Calculated properties

r2SCAN ΔSCF on r2SCAN+rVV10 geometries predicts that a Si atom (in H7NSi3; bonded to 3 H and N) of reacted trisilylamine (split into H7NSi3 (on N) and 2 × H (on Ga)) on clean (10-10) surface of GaN (coverage = 1.01/nm2) (remark: its lab check passed, but had no case like this; other products may be lower) has a core-level Si 2p3/2 binding energy (from the vacuum level of the adsorbate-free surface, calibrated to one measured line) of 106.56 eV.

r2SCAN ΔSCF on r2SCAN+rVV10 geometries gives a Si atom (bonded to 4 O, and to O of the surface) of intact adsorbed Si(OEt)4 on bare monoclinic HfO2(-111) (coverage 0.76 per nm²) (remark: its lab check passed, but had no case like this) a core-level Si 2p3/2 binding energy (from the vacuum level of the adsorbate-free surface, calibrated to one measured line) of 108.27 eV.

HSE06 ΔSCF on r2SCAN+rVV10 geometries gives a Si atom (in SiH3; bonded to 3 H, and to As of the surface) of the adsorbed product of the step SiH3(NiPr2) → SiH3* + NiPr2* on bare GaAs(110) (coverage 0.74 per nm²) (remark: its lab check passed, but had no case like this; the product may have lower forms) a core-level Si 2p3/2 binding energy (from the vacuum level of the adsorbate-free surface, calibrated to one measured line) of 105.46 eV.

r2SCAN ΔSCF on r2SCAN+rVV10 geometries predicts that a surface Si atom (bonded to 2 Si and Ge, and to N of the adsorbate; 0.6 Å below the adsorbate-free surface's top heavy atom) beside intact adsorbed Hf(NMe2)4 on (100)-oriented Si0.5Ge0.5 with a bare surface (tilted dimers, p(2×2) superstructure) (coverage = 0.82/nm2) (remark: its lab check passed, but had no case like this; one random arrangement of the alloy; a bond of the surface opens) has a core-level Si 2p3/2 binding energy (from the vacuum level of the adsorbate-free surface, calibrated to one measured line) of 104.67 eV, a core-level Si 2p3/2 binding-energy shift (relative to the substrate's own line) of 0.46 eV, an initial-state part of the Si 2p3/2 shift (relative to the substrate's own line) of 0.28 eV and a final-state (screening) part of the Si 2p3/2 shift (relative to the substrate's own line) of 0.18 eV.

PBEsol ΔSCF on r2SCAN+rVV10 geometries gives a Si atom (bonded to 4 I, and to Si of the surface) of intact adsorbed SiI4 on bare, unpassivated NiSi(010) (space group No. 62, Pnma setting, b shortest) (coverage = 0.89/nm2) (remark: its lab check passed, but had no case like this; the thin slab distorts; the surface is metastable, as it has a lower form; partly dissociated, with a bond stretched by over 18%; at best metastable, as a reacted form is lower) a core-level Si 2p3/2 binding energy (from the Fermi level, calibrated to one measured line) of 100.86 eV and a core-level Si 2p3/2 binding-energy shift (relative to the substrate's own line) of 1.09 eV.

HSE06 ΔSCF on r2SCAN+rVV10 geometries gives a Si atom (in H7NSi3; bonded to 2 H and N, and to N of the surface; one of 2 alike) of reacted trisilylamine (split into H7NSi3 (on N) and 2 × H (on Al)) on clean (10-10) surface of AlN (coverage = 1.08/nm2) (remark: its lab check passed, but had no case like this; other products may be lower) a core-level Si 2p3/2 binding energy (from the vacuum level of the adsorbate-free surface, calibrated to one measured line) of 106.61 eV.

PBEsol ΔSCF on r2SCAN+rVV10 geometries gives a surface Si atom (bonded to 3 Si, and to N of the adsorbate; 0.3 Å below the adsorbate-free surface's top heavy atom; one of 2 alike) beside intact adsorbed Ta(NtBu)(NEt2)3 on clean Si(100)-p(2×2) with buckled dimers (coverage = 0.42/nm2) (remark: its lab check passed, but had no case like this; at best metastable, as a reacted form is lower) a core-level Si 2p3/2 binding energy (from the vacuum level of the adsorbate-free surface, calibrated to one measured line) of 104.74 eV and a core-level Si 2p3/2 binding-energy shift (relative to the substrate's own line) of 0.40 eV.

HSE06 ΔSCF on r2SCAN+rVV10 geometries gives a surface Si atom (bonded to O and 2 C, and to O of the adsorbate; 1.2 Å below the adsorbate-free surface's top heavy atom) beside reacted COS (turned into C2H3OS (with CH3 from the slab, on Si)) on α-cristobalite SiO2 (101) with a trimethylsiloxy grafting density of 2.4 nm⁻² and a surface OH density of 2.4 nm⁻² (coverage = 0.61/nm2) (remark: its lab check passed, but had no case like this; one of several forms of this termination; other products may be lower) a core-level Si 2p3/2 binding energy (from the vacuum level of the adsorbate-free surface, calibrated to one measured line) of 106.81 eV and a core-level Si 2p3/2 binding-energy shift (relative to the substrate's own line) of -1.05 eV.

PBEsol ΔSCF on r2SCAN+rVV10 geometries gives a Si atom (in H2ISi; bonded to 2 H and I, and to O of the surface) of reacted SiH2I2 (split into H2ISi (on Cu and O) and I (on Cu)) on bare Cu2O(111) (coverage 0.81 per nm²) (remark: its lab check passed, but had no case like this; another termination may be more stable; the surface is metastable, as it has a lower form; includes a rearrangement of the slab; other products may be lower; less sure, as electrons probably drifted into a level that the hole pulls down) a core-level Si 2p3/2 binding energy (from the vacuum level of the adsorbate-free surface, calibrated to one measured line) of 106.89 eV.

HSE06 ΔSCF on r2SCAN+rVV10 geometries gives a Si atom (in C3H9Si; bonded to 3 C, and to O of the surface) of reacted SiMe3Cl (split into C3H9Si (on O) and Cl (on Zr)) on hydroxylated (001) surface of monoclinic ZrO2 with 7.5 bridging OH groups per nm² (coverage = 0.93/nm2) (remark: its lab check passed, but had no case like this; other products may be lower) a core-level Si 2p3/2 binding energy (from the vacuum level of the adsorbate-free surface, calibrated to one measured line) of 105.81 eV.

RPBE ΔSCF on r2SCAN+rVV10 geometries gives a Si atom (bonded to H, and to 2 Si and 2 Ti of the surface) of intact adsorbed SiH3 on clean (001) face of TiSi2 in the C54 structure (coverage = 0.64/nm2) (remark: its lab check passed, but had no case like this; the thin slab distorts; the surface is metastable, as it has a lower form) a core-level Si 2p3/2 binding energy (from the Fermi level, calibrated to one measured line) of 100.04 eV and a core-level Si 2p3/2 binding-energy shift (relative to the substrate's own line) of 0.96 eV.

PBEsol ΔSCF on r2SCAN+rVV10 geometries predicts that a surface Si atom (bonded to 3 N, and to C of the adsorbate; 2.2 Å below the adsorbate-free surface's top heavy atom) beside reacted CO (inserted into a surface Si-N bond) on amorphous Si3N4 with 4.3 F and 4.3 NH per nm² (coverage 0.86 per nm²) (remark: its lab check passed, but had no case like this; one small patch, and a learned potential made the glass; the surface is metastable, as it has a lower form; other products may be lower) has a core-level Si 2p3/2 binding energy (from the vacuum level of the adsorbate-free surface, calibrated to one measured line) of 106.24 eV and a core-level Si 2p3/2 binding-energy shift (relative to the substrate's own line) of -0.62 eV.

r2SCAN ΔSCF on r2SCAN+rVV10 geometries gives a Si atom (bonded to 4 O) of intact adsorbed Si(OEt)4 on OH-terminated amorphous Al2O3 (7.2 OH nm⁻²) (coverage = 0.45/nm2) (remark: its lab check passed, but had no case like this; one small patch, and a learned potential made the glass; the surface is metastable, as it has a lower form) a core-level Si 2p3/2 binding energy (from the vacuum level of the adsorbate-free surface, calibrated to one measured line) of 108.30 eV.

HSE06 ΔSCF on r2SCAN+rVV10 geometries predicts that a surface Si atom (bonded to 3 C, and to C of the adsorbate; 0.1 Å above the adsorbate-free surface's top heavy atom) beside reacted GaMe3 (split into C2H6Ga (on C) and CH3 (on Si)) on bare 4H-polytype SiC(11-20) (coverage = 0.93/nm2) (remark: its lab check passed, but had no case like this; other products may be lower) has a core-level Si 2p3/2 binding energy (from the vacuum level of the adsorbate-free surface, calibrated to one measured line) of 105.16 eV and a core-level Si 2p3/2 binding-energy shift (relative to the substrate's own line) of -0.40 eV.

PBEsol ΔSCF on r2SCAN+rVV10 geometries gives a Si atom (bonded to 4 O) of intact adsorbed Si(OMe)4 on pristine copper (111) substrate (coverage = 1.14/nm2) (remark: its lab check passed, but had no case like this; the hole is probably overscreened in this small cell) a core-level Si 2p3/2 binding energy (from the Fermi level, calibrated to one measured line) of 102.71 eV.

PBEsol ΔSCF on r2SCAN+rVV10 geometries gives a Si atom (in Cl5Si2; bonded to 3 Cl and Si) of reacted Si2Cl6 (split into Cl5Si2 (on O) and Cl (on Zn)) on hydroxylated wurtzite ZnO(0001), with 5.6 bridging OH per nm² (coverage 0.92 per nm²) (remark: its lab check passed, but had no case like this; the slab has an unscreened polarization field; the slab's own field lowers the top's lines by roughly 0.2 eV against the substrate's; other products may be lower) a core-level Si 2p3/2 binding energy (from the vacuum level of the adsorbate-free surface, calibrated to one measured line) of 106.34 eV.